[DD-RSH-CAM] GaAs (gallium arsenide), Sc at the Ga position (ScGa): closest scandium–arsenic distance, charge state 0 = 2.54 angstrom, magnitude of the Sc displacement from its lattice site for defect charge 0 = 0.13 angstrom